Simulation summary

Task: estimate the PBE+D3(BJ) result for Nb2W2S7Se [P3m1] (+3% uniaxial deformation along [1-100], cell otherwise fixed).
Answer: avg. NN distance rNN 2.450 Å, shortest bond length from Se to its first coordination sphere 2.578 Å and longest Se bond length in the first coordination shell 2.593 Å

Q: What does DFT (PBE) give for Li4AgF5 [R-3m] (biaxially strained by +3% in the (0001) plane, cell otherwise fixed)?
A: The avg. NN distance rNN is 2.129 Å, the shortest bond length from Ag to its first coordination sphere is 2.526 Å and the longest Ag bond length in the first coordination shell is 2.526 Å.

Q: What does DFT (PBE) give for MoRu2Al [Fm-3m] (lattice fixed to that of TaRu2Al)?
A: The avg. NN distance rNN is 2.677 Å and the avg. NN distance at the Mo site (8 neighbors) is 2.677 Å.

Task: estimate the DFT (PBEsol) result for fluorite-type CoSi2 (+1% uniaxial deformation along [111], cell otherwise fixed).
Answer: avg. NN distance rNN 2.306 Å, shortest bond length from Co to its first coordination sphere 2.306 Å and longest Co bond length in the first coordination shell 2.315 Å

Q: What does DFT (PBE) give for tetragonal BaTiO3 (+1.6% uniaxial deformation along [001], cell otherwise fixed)?
A: The avg. NN distance rNN is 2.092 Å, the shortest bond length from Ba to its first coordination sphere is 2.825 Å and the longest Ba bond length in the first coordination shell is 3.046 Å.

Q: What does DFT (PBEsol) give for a 2D form of BiSb3Te6 (biaxial strain ε∥ = +2%)?
A: The avg. NN distance rNN is 3.025 Å, the thickness d from the bottommost to the topmost atom is 7.258 Å, the shortest bond length from Te to its first coordination sphere is 2.957 Å and the longest Te bond length in the first coordination shell is 3.212 Å.

Task: estimate the DFT (PBEsol) result for cubic CsGeI3 [Pm-3m] (on the lattice of RbGeI3).
Answer: avg. NN distance rNN 3.144 Å and avg. NN distance at the Cs site (12 neighbors) 4.106 Å

Task: estimate the DFT (PBEsol) result for VMn2Tl [Fm-3m] (lattice fixed to that of VMn2Al) (remark: doubtful).
Answer: avg. NN distance rNN 2.486 Å and avg. NN distance at the Tl site (8 neighbors) 2.486 Å

Q: What does DFT (PBE) give for a 2D form of V2ZrTiS8?
A: The avg. NN distance rNN is 2.407 Å, the thickness d from the bottommost to the topmost atom is 2.983 Å, the lattice parameter a is 3.401 Å, the b is 11.77 Å and the avg. NN distance at the V site (6 neighbors) is 2.401 Å.

Task: estimate the DFT (PBEsol) result for Al3GaBi4 [P-43m] (biaxially strained by +1% in the (001) plane, cell otherwise fixed).
Answer: avg. NN distance rNN 2.764 Å, shortest bond length from Al to its first coordination sphere 2.767 Å and longest Al bond length in the first coordination shell 2.767 Å

Q: What does DFT (PBE) give for T′-phase Nd2CuO4 (biaxially strained by -3% in the (001) plane, cell otherwise fixed)?
A: The avg. NN distance rNN is 2.129 Å, the shortest bond length from Cu to its first coordination sphere is 1.916 Å and the longest Cu bond length in the first coordination shell is 1.916 Å.

Q: What does DFT (r2SCAN) give for Sc2GaN3 [P-3m1] (biaxially strained by +2.4% in the (0001) plane, cell otherwise fixed)?
A: The avg. NN distance rNN is 2.228 Å, the shortest bond length from Sc to its first coordination sphere is 2.249 Å and the longest Sc bond length in the first coordination shell is 2.270 Å.